Formula  Space group  Theory  Result
Li2B2Se5  C2/c  HSE06 hybrid DFT  calculated direct band gap 2.71 eV; calculated Eg (with SOC) 2.48 eV
potassium strontium plutonium oxide KSr₂PuO₆  P2₁/c, #14  r2SCAN shifted to the HSE06 gap  RI (long-wavelength limit) 2.00; electronic contribution to the dielectric constant 3.98; n at 589 nm 2.08; long-wavelength Δn 0.032; Δn(589 nm) 0.035; Abbe value 15
Sc3GeSe2  Immm  r2SCAN meta-GGA  DOS(EF) 0.31 per eV per atom
rubidium lithium mercury sulfide RbLiHgS₂  I4̄m2, #119  r2SCAN+rVV10  magnitude of the Li quadrupole coupling constant 0.040 MHz; highest nuclear quadrupole resonance frequency of lithium 0.020 MHz; main component Vzz of the EFG tensor at S -9.09 ×10²¹ V/m²; S quadrupolar asymmetry parameter ηQ 0.82; magnitude of the S quadrupole coupling constant 15.2 MHz; highest nuclear quadrupole resonance frequency of sulfur 8.44 MHz
intermetallic Y₅PtCu₂  I4/mcm, #140  r2SCAN meta-GGA  formation energy -0.46 eV/atom
intermetallic AgZnAl  Imm2, #44  r2SCAN meta-GGA  DOS(EF) 0.20 per eV per atom
strontium nickel niobium oxide Sr₂NiNbO₆  I4/m, #87  r2SCAN+U  DOS(EF) 0.092 per eV per atom
zirconium copper arsenide Zr₂CuAs₄  P4̄m2, #115  r2SCAN meta-GGA  magnitude of the Cu quadrupole coupling constant 4.74 MHz; highest nuclear quadrupole resonance frequency of copper 2.37 MHz
magnesium iron tungsten oxide Mg₂FeWO₆  P2₁/c, #14  r2SCAN+U  formation energy -2.39 eV/atom
C₁₁H₁₃BrO₃  C2, #5  r2SCAN+rVV10  C 2p electron count per atom (filled states) 2.8; VBM-referenced center of mass of the occupied C 2p partial DOS -4.61 eV; H 1s electron count per atom (filled states) 0.7; VBM-referenced center of mass of the occupied H 1s partial DOS -5.18 eV; O 2p electron count per atom (filled states) 4.5; VBM-referenced center of mass of the occupied O 2p partial DOS -3.72 eV
GdOsB4  Pbam  r2SCAN meta-GGA  resistivity × MFP, worst axis 38.2 ×10⁻¹⁶ Ω m²
zinc manganese gallium oxide ZnMn₂GaO₆  P1, #1  r2SCAN+U  effective mass of electrons 1.20 m_0
barium phosphide BaP₃  C2/m, #12  HSE06 hybrid DFT  calculated direct band gap 1.07 eV; calculated Eg (with SOC) 0.95 eV
WMo₃Se₂S₆  P3m1, #156  r2SCAN+rVV10  VBM-referenced center of mass of the occupied S 3p partial DOS -4.09 eV
C₂₀H₁₀F₁₀  P1̄, #2  r2SCAN+rVV10  energy separation ΔE to the next valence band 0.86 eV
Ba₈Hf₃Sb₄O₂₄  I4/mmm, #139  r2SCAN meta-GGA  elastic constant C11 266 GPa; elastic constant C12 79.1 GPa; elastic constant C13 79.8 GPa; elastic constant C33 257 GPa; elastic constant C44 86.7 GPa; elastic constant C66 88.2 GPa